Calculated properties

MgI$_2$(0001) (P$\bar{3}$m1) on a Ge$_2$Sb$_2$Te$_5$(0001) (P$\bar{3}$m1) substrate; r2SCAN+rVV10 with HSE06 band edges; E$_v$(film) - E$_v$(substrate) -2.19 eV; E$_c$(film) - E$_c$(substrate) 1.61 eV
ZnTe(110) (F$\bar{4}$3m)/LaOS(201) (Cmce); r2SCAN+rVV10; interface separation energy 0.633 J m-2; shortest nearest-neighbor distance across the interface 1.92 Å; interfacial dipole energy 1.18 eV
TiO$_2$(100) (P4$_2$/mnm) on a ScVO$_4$(110) (I4$_1$/amd) substrate, lattice match 2; r2SCAN+rVV10 with HSE06 band edges; E$_v$(film) - E$_v$(substrate) 0.652 eV; E$_c$(film) - E$_c$(substrate) -0.113 eV
monoclinic HfTa$_5$C$_4$ (space group C2/m); r2SCAN meta-GGA; G 136 GPa; modulus of elasticity 348 GPa
interface of BaSnO$_3$ with BaZr$_x$Sn$_{1-x}$O$_3$ (x = 0.25), strained to BaSnO$_3$ (001); a dielectric-dependent hybrid+SOC; E$_v$(first layer) - E$_v$(second layer) 0.0177 eV; calculated band gap E$_g$ of the first layer 3.03 eV; calculated band gap E$_g$ of the second layer 4.71 eV
interface of Al$_x$Ga$_{1-x}$As (x = 0.1875) with MgS, strained to GaAs (110); HSE06+SOC; E$_v$(first layer) - E$_v$(second layer) 2.68 eV; calculated band gap E$_g$ of the first layer 1.53 eV; calculated band gap E$_g$ of the second layer 4.53 eV
AgInS$_2$(101) (I$\bar{4}$2d) on a CuInSe$_2$(101) (I$\bar{4}$2d) substrate; r2SCAN+rVV10 with HSE06 band edges; E$_v$(film) - E$_v$(substrate) -0.624 eV; E$_c$(film) - E$_c$(substrate) 0.0879 eV
YGa$_2$(0001) (P6/mmm) deposited on AlN(0001)A (P6$_3$mc), lattice match 3; r2SCAN+rVV10 with HSE06 band edges (remark: this method failed a lab check: a barrier's change between two metals on one substrate); n-type Schottky barrier 2.50 eV; p-type Schottky barrier 3.14 eV
Zn$_2$SnO$_4$(101) (Imma) [spinel (111)]/AlN(0001)A (P6$_3$mc); r2SCAN+rVV10; interface separation energy 4.52 J m-2; shortest nearest-neighbor distance across the interface 1.80 Å; interfacial dipole energy 0.455 eV
Bi on Ge(110); r2SCAN with HSE06 band edges; n-type Schottky barrier 0.636 eV; p-type Schottky barrier 0.0164 eV
WSi2 on InAlAs2(110); r2SCAN meta-GGA; specific interface energy γ$_i$ 1.85 J m-2
Ti(0001) on Hf-ended SrHfO3(010) (orthorhombic perovskite structure); r2SCAN+rVV10 (remark: this method failed a lab check: a work of adhesion's change between two substrates); work of interfacial separation per unit area 2.30 J m-2; W$_{ad}$ (capped at 2γ_metal) 2.30 J m-2; Young–Dupré contact angle 92.5 °
Hf(10$\bar{1}$0) (P6$_3$/mmc)/BN(100) (F$\bar{4}$3m), lattice match 2; r2SCAN+rVV10; shortest nearest-neighbor distance across the interface 1.95 Å
Co$_2$MnSi(111) (Fm$\bar{3}$m)/Li$_2$S(111) (Fm$\bar{3}$m); r2SCAN+rVV10 (remark: this method failed a lab check: work of separation); interface separation energy 1.87 J m-2
Pca21 ZrO2(100) on Fm-3m BaTe(100); r2SCAN+rVV10 with HSE06 band edges; E$_v$(film) - E$_v$(substrate) -3.02 eV; E$_c$(film) - E$_c$(substrate) 0.439 eV
Ho(0001) (P6$_3$/mmc) deposited on Sr$_3$As$_4$(010) (Fdd2); r2SCAN+rVV10 with HSE06 band edges (remark: this method failed a lab check: a barrier's change between two metals on one substrate; 4f levels left out); n-type Schottky barrier 0.530 eV; p-type Schottky barrier 0.600 eV
orthorhombic barium monogermanide (BaGe) (space group Cmcm); r2SCAN meta-GGA; formation energy per atom -0.72 eV/atom
Ti(0001) (P6$_3$/mmc)/Li$_2$S(111) (Fm$\bar{3}$m); r2SCAN+rVV10 (remark: this method failed a lab check: work of separation); interface separation energy 0.811 J m-2
Be$_3$Pt on a-ZrO$_2$; r2SCAN with HSE06 band edges (remark: a learned potential made the glass; doubtful); p-type Schottky barrier 4.10 eV
ZnTe(110) (F$\bar{4}$3m) on a NdSe$_2$(100) (P2$_1$/c) substrate, lattice match 2; r2SCAN+rVV10 with HSE06 band edges (remark: 4f levels left out); E$_v$(film) - E$_v$(substrate) 0.311 eV; E$_c$(film) - E$_c$(substrate) 1.90 eV
MoTe$_2$(001) (P2$_1$/m)/Ba$_2$ZnN$_2$(101) (I4/mmm); r2SCAN+rVV10; shortest nearest-neighbor distance across the interface 3.55 Å; interfacial dipole energy 3.04 eV
trigonal Ca$_4$Bi$_2$O$_9$ (space group P$\bar{3}$c1); r2SCAN meta-GGA; G 50 GPa; modulus of elasticity 131 GPa
ZrSi$_2$(001) (Cmcm)/SnS(100) (Pnma); r2SCAN+rVV10 (remark: this method failed a lab check: work of separation); interface separation energy 0.778 J m-2
P41212 SiO2(001) on I23 Bi12GeO20(100), fit 2; r2SCAN+rVV10 with HSE06 band edges; E$_v$(film) - E$_v$(substrate) -1.88 eV; E$_c$(film) - E$_c$(substrate) 2.31 eV